Calculated properties

non-crystalline 71.8ZnO·28.2In2O3 | r2SCAN+rVV10 (remark: a learned potential made the glass) | harmonic lattice specific heat CV at 500 K: 0.477 J g⁻¹ K⁻¹ | harmonic lattice specific heat CV at 600 K: 0.489 J g⁻¹ K⁻¹
non-crystalline 26.7Y2O3·51.9ZrO2·21.5La2O3 | r2SCAN+rVV10 (remark: a learned potential made the glass) | harmonic lattice specific heat CV at 500 K: 0.468 J g⁻¹ K⁻¹ | harmonic lattice specific heat CV at 600 K: 0.479 J g⁻¹ K⁻¹
amorphous Fe46Ni38Hf16 | DFT (r2SCAN) (remark: a learned potential made the glass) | harmonic lattice specific heat CV at 100 K: 0.196 J g⁻¹ K⁻¹ | harmonic lattice specific heat CV at 150 K: 0.253 J g⁻¹ K⁻¹ | harmonic lattice specific heat CV at 200 K: 0.281 J g⁻¹ K⁻¹ | harmonic lattice specific heat CV at 250 K: 0.296 J g⁻¹ K⁻¹ | harmonic lattice specific heat CV at 300 K: 0.304 J g⁻¹ K⁻¹ | harmonic lattice specific heat CV at 400 K: 0.313 J g⁻¹ K⁻¹
non-crystalline Sb53Se47 | r2SCAN+rVV10 (remark: a learned potential made the glass) | harmonic lattice specific heat CV at 100 K: 0.194 J g⁻¹ K⁻¹ | harmonic lattice specific heat CV at 150 K: 0.219 J g⁻¹ K⁻¹ | harmonic lattice specific heat CV at 200 K: 0.230 J g⁻¹ K⁻¹ | harmonic lattice specific heat CV at 250 K: 0.235 J g⁻¹ K⁻¹ | harmonic lattice specific heat CV at 300 K: 0.238 J g⁻¹ K⁻¹ | harmonic lattice specific heat CV at 400 K: 0.241 J g⁻¹ K⁻¹
non-crystalline Ge26Sb29Te24Se21 | r2SCAN+rVV10 (remark: a learned potential made the glass) | harmonic lattice specific heat CV at 100 K: 0.190 J g⁻¹ K⁻¹ | harmonic lattice specific heat CV at 150 K: 0.217 J g⁻¹ K⁻¹ | harmonic lattice specific heat CV at 200 K: 0.228 J g⁻¹ K⁻¹ | harmonic lattice specific heat CV at 250 K: 0.234 J g⁻¹ K⁻¹ | harmonic lattice specific heat CV at 300 K: 0.238 J g⁻¹ K⁻¹ | harmonic lattice specific heat CV at 400 K: 0.241 J g⁻¹ K⁻¹
non-crystalline 71ZnO·29SnO2 | r2SCAN+rVV10 (remark: a learned potential made the glass) | harmonic lattice specific heat CV at 500 K: 0.512 J g⁻¹ K⁻¹ | harmonic lattice specific heat CV at 600 K: 0.526 J g⁻¹ K⁻¹
non-crystalline Ge50Si11Sb9S30 | r2SCAN+rVV10 (remark: a learned potential made the glass) | harmonic lattice specific heat CV at 500 K: 0.400 J g⁻¹ K⁻¹ | harmonic lattice specific heat CV at 600 K: 0.404 J g⁻¹ K⁻¹
non-crystalline Si57N17H26 (mass density 2.243 g cm⁻³) | r2SCAN+rVV10 (remark: a learned potential made the glass) | harmonic lattice specific heat CV at 500 K: 1.03 J g⁻¹ K⁻¹ | harmonic lattice specific heat CV at 600 K: 1.09 J g⁻¹ K⁻¹
non-crystalline 55.3SnO2·14.7Ga2O3·27.1ZnO·2.9In2O3 | r2SCAN+rVV10 (remark: a learned potential made the glass) | harmonic lattice specific heat CV at 500 K: 0.487 J g⁻¹ K⁻¹ | harmonic lattice specific heat CV at 600 K: 0.503 J g⁻¹ K⁻¹
amorphous Hf56Zr20La19Y5 oxide | r2SCAN+rVV10 (remark: a learned potential made the glass) | harmonic lattice specific heat CV at 500 K: 0.362 J g⁻¹ K⁻¹ | harmonic lattice specific heat CV at 600 K: 0.373 J g⁻¹ K⁻¹
non-crystalline La0.54Y0.24Al0.22O0.629N0.581 | r2SCAN+rVV10 (remark: a learned potential made the glass) | harmonic lattice specific heat CV at 100 K: 0.176 J g⁻¹ K⁻¹ | harmonic lattice specific heat CV at 150 K: 0.250 J g⁻¹ K⁻¹ | harmonic lattice specific heat CV at 200 K: 0.304 J g⁻¹ K⁻¹ | harmonic lattice specific heat CV at 250 K: 0.341 J g⁻¹ K⁻¹ | harmonic lattice specific heat CV at 300 K: 0.368 J g⁻¹ K⁻¹ | harmonic lattice specific heat CV at 400 K: 0.401 J g⁻¹ K⁻¹
amorphous Si61P25Al14 oxide | r2SCAN+rVV10 (remark: a learned potential made the glass; the cells have voids) | harmonic lattice specific heat CV at 500 K: 0.966 J g⁻¹ K⁻¹ | harmonic lattice specific heat CV at 600 K: 1.03 J g⁻¹ K⁻¹
a-Ni63W20B17 | DFT (r2SCAN) (remark: a learned potential made the glass) | harmonic lattice specific heat CV at 500 K: 0.313 J g⁻¹ K⁻¹ | harmonic lattice specific heat CV at 600 K: 0.318 J g⁻¹ K⁻¹
non-crystalline 90.1SiO2·9.9P2O5 | r2SCAN+rVV10 (remark: a learned potential made the glass) | harmonic lattice specific heat CV at 100 K: 0.262 J g⁻¹ K⁻¹ | harmonic lattice specific heat CV at 150 K: 0.409 J g⁻¹ K⁻¹ | harmonic lattice specific heat CV at 200 K: 0.535 J g⁻¹ K⁻¹ | harmonic lattice specific heat CV at 250 K: 0.641 J g⁻¹ K⁻¹ | harmonic lattice specific heat CV at 300 K: 0.731 J g⁻¹ K⁻¹ | harmonic lattice specific heat CV at 400 K: 0.869 J g⁻¹ K⁻¹
non-crystalline 43.6BaO·21.2Al2O3·35.2HfO2 | r2SCAN+rVV10 (remark: a learned potential made the glass) | harmonic lattice specific heat CV at 100 K: 0.162 J g⁻¹ K⁻¹ | harmonic lattice specific heat CV at 150 K: 0.228 J g⁻¹ K⁻¹ | harmonic lattice specific heat CV at 200 K: 0.279 J g⁻¹ K⁻¹ | harmonic lattice specific heat CV at 250 K: 0.318 J g⁻¹ K⁻¹ | harmonic lattice specific heat CV at 300 K: 0.347 J g⁻¹ K⁻¹ | harmonic lattice specific heat CV at 400 K: 0.385 J g⁻¹ K⁻¹
non-crystalline Si0.89Zr0.11O0.348N1.101 | r2SCAN+rVV10 (remark: a learned potential made the glass) | harmonic lattice specific heat CV at 100 K: 0.170 J g⁻¹ K⁻¹ | harmonic lattice specific heat CV at 150 K: 0.305 J g⁻¹ K⁻¹ | harmonic lattice specific heat CV at 200 K: 0.429 J g⁻¹ K⁻¹ | harmonic lattice specific heat CV at 250 K: 0.537 J g⁻¹ K⁻¹ | harmonic lattice specific heat CV at 300 K: 0.628 J g⁻¹ K⁻¹ | harmonic lattice specific heat CV at 400 K: 0.764 J g⁻¹ K⁻¹
non-crystalline 39TiO2·37HfO2·24ZrO2 | r2SCAN+rVV10 (remark: a learned potential made the glass) | harmonic lattice specific heat CV at 100 K: 0.154 J g⁻¹ K⁻¹ | harmonic lattice specific heat CV at 150 K: 0.241 J g⁻¹ K⁻¹ | harmonic lattice specific heat CV at 200 K: 0.310 J g⁻¹ K⁻¹ | harmonic lattice specific heat CV at 250 K: 0.363 J g⁻¹ K⁻¹ | harmonic lattice specific heat CV at 300 K: 0.401 J g⁻¹ K⁻¹ | harmonic lattice specific heat CV at 400 K: 0.450 J g⁻¹ K⁻¹
non-crystalline 45.4ZnO·30.9SiO2·20.6WO3·3.1In2O3 | r2SCAN+rVV10 (remark: a learned potential made the glass) | harmonic lattice specific heat CV at 500 K: 0.537 J g⁻¹ K⁻¹ | harmonic lattice specific heat CV at 600 K: 0.561 J g⁻¹ K⁻¹
non-crystalline 65.9SiO2·13.6B2O3·20.5GeO2 | r2SCAN+rVV10 (remark: a learned potential made the glass; the cells have voids) | harmonic lattice specific heat CV at 100 K: 0.263 J g⁻¹ K⁻¹ | harmonic lattice specific heat CV at 150 K: 0.397 J g⁻¹ K⁻¹ | harmonic lattice specific heat CV at 200 K: 0.510 J g⁻¹ K⁻¹ | harmonic lattice specific heat CV at 250 K: 0.605 J g⁻¹ K⁻¹ | harmonic lattice specific heat CV at 300 K: 0.686 J g⁻¹ K⁻¹ | harmonic lattice specific heat CV at 400 K: 0.812 J g⁻¹ K⁻¹
a-Ti51Hf26Nb18Al5 | DFT (r2SCAN) (remark: a learned potential made the glass; some cells are partly ordered) | harmonic lattice specific heat CV at 100 K: 0.183 J g⁻¹ K⁻¹ | harmonic lattice specific heat CV at 150 K: 0.227 J g⁻¹ K⁻¹ | harmonic lattice specific heat CV at 200 K: 0.248 J g⁻¹ K⁻¹ | harmonic lattice specific heat CV at 250 K: 0.259 J g⁻¹ K⁻¹ | harmonic lattice specific heat CV at 300 K: 0.265 J g⁻¹ K⁻¹ | harmonic lattice specific heat CV at 400 K: 0.272 J g⁻¹ K⁻¹
non-crystalline 43.9Ta2O5·40.3TiO2·15.8HfO2 | r2SCAN+rVV10 (remark: a learned potential made the glass) | harmonic lattice specific heat CV at 500 K: 0.402 J g⁻¹ K⁻¹ | harmonic lattice specific heat CV at 600 K: 0.417 J g⁻¹ K⁻¹
non-crystalline C57H43 (mass density 1.752 g cm⁻³) | r2SCAN+rVV10 (remark: a learned potential made the glass) | harmonic lattice specific heat CV at 100 K: 0.263 J g⁻¹ K⁻¹ | harmonic lattice specific heat CV at 150 K: 0.454 J g⁻¹ K⁻¹ | harmonic lattice specific heat CV at 200 K: 0.646 J g⁻¹ K⁻¹ | harmonic lattice specific heat CV at 250 K: 0.841 J g⁻¹ K⁻¹ | harmonic lattice specific heat CV at 300 K: 1.04 J g⁻¹ K⁻¹ | harmonic lattice specific heat CV at 400 K: 1.41 J g⁻¹ K⁻¹
amorphous C58H42 at 1.477 g/cm³ | r2SCAN+rVV10 (remark: a learned potential made the glass) | harmonic lattice specific heat CV at 100 K: 0.327 J g⁻¹ K⁻¹ | harmonic lattice specific heat CV at 150 K: 0.517 J g⁻¹ K⁻¹ | harmonic lattice specific heat CV at 200 K: 0.706 J g⁻¹ K⁻¹ | harmonic lattice specific heat CV at 250 K: 0.897 J g⁻¹ K⁻¹ | harmonic lattice specific heat CV at 300 K: 1.09 J g⁻¹ K⁻¹ | harmonic lattice specific heat CV at 400 K: 1.45 J g⁻¹ K⁻¹
amorphous Ta47Bi19Hf18Ti16 oxide | r2SCAN+rVV10 (remark: a learned potential made the glass) | harmonic lattice specific heat CV at 100 K: 0.133 J g⁻¹ K⁻¹ | harmonic lattice specific heat CV at 150 K: 0.192 J g⁻¹ K⁻¹ | harmonic lattice specific heat CV at 200 K: 0.237 J g⁻¹ K⁻¹ | harmonic lattice specific heat CV at 250 K: 0.272 J g⁻¹ K⁻¹ | harmonic lattice specific heat CV at 300 K: 0.297 J g⁻¹ K⁻¹ | harmonic lattice specific heat CV at 400 K: 0.331 J g⁻¹ K⁻¹